First-principles data

HfSiO4 (space group Cmmm)
functional: DFT (PBE)
electron effective mass: 0.51 electron masses

Ge2NBr (space group Pmn21)
functional: DFT-LDA
electron effective mass: 0.47 electron masses

AlGa2InO6 (space group R3)
functional: PBEsol+D3(BJ)
electron effective mass: 0.22 electron masses

PbBr2 (space group Pnma), two-dimensional crystal, 3 layers
functional: r²SCAN+rVV10
electron effective mass: 0.32 electron masses

beta-quartz SiO2
functional: r2SCAN meta-GGA
electron effective mass: 0.52 electron masses
measured: SiO2 (amorphous): electron mass = 0.5 m_e (film, tunnelling effective mass, thermally grown thin oxide, Fowler-Nordheim tunnelling)

Sc2In2AlGa3N8 (space group C2/m)
functional: DFT (PBEsol)
electron effective mass: 0.20 electron masses

SrPbO3 (space group Cmcm)
functional: DFT (PBE)
electron effective mass: 0.23 electron masses

ZnMgCs2F6 (space group Fm-3m)
functional: PBEsol+U
electron effective mass: 0.46 electron masses

NaLi3InVO6 (space group P1)
functional: PBE+U
remark: doubtful
electron effective mass: 4.52 electron masses

Cd3HgCl5Br3 (space group Cm)
functional: PBE+D3(BJ)
electron effective mass: 0.43 electron masses

InAlSc2N4 (space group Pmm2)
functional: DFT (PBEsol)
electron effective mass: 0.54 electron masses

PtSnSSe3 (space group Pm), two-dimensional crystal, 1 layer
functional: DFT (PBEsol)
electron effective mass: 0.49 electron masses

Al3As2P (space group Cc)
functional: optB88-vdW
remark: doubtful
electron effective mass: 0.32 electron masses

K2ReI3Cl3 (space group Fmm2)
functional: RPBE
remark: doubtful
electron effective mass: 1.19 electron masses

GeAsSe (space group Pnna), two-dimensional crystal, 1 layer
functional: PBE+D3(BJ)
electron effective mass: 0.58 electron masses

alpha-PtO2 (space group P-3m1), two-dimensional crystal, 4 layers
functional: WC
electron effective mass: 0.91 electron masses

β-ZrNCl, two-dimensional crystal, 1 layer
functional: rev-vdW-DF2
electron effective mass: 0.58 electron masses

Zn2SeTe (space group P2)
functional: PBE+D3(BJ)
electron effective mass: 0.06 electron masses

RuAsP (space group Pmn21)
functional: DFT (PBEsol)
electron effective mass: 0.69 electron masses

Hf2MgO5 (space group Cmcm)
functional: r2SCAN meta-GGA
remark: doubtful
electron effective mass: 0.51 electron masses

Ga2In2P3As (space group Amm2)
functional: DFT (PBEsol)
electron effective mass: 0.06 electron masses

ZrBr4 (space group P2/c)
functional: rev-vdW-DF2
remark: doubtful
electron effective mass: 2.98 electron masses

Al5P4As (space group R3m)
functional: r2SCAN meta-GGA
electron effective mass: 0.33 electron masses

W2CaBaO8 (space group I-4)
functional: DFT (PBE)
remark: doubtful
electron effective mass: 1.88 electron masses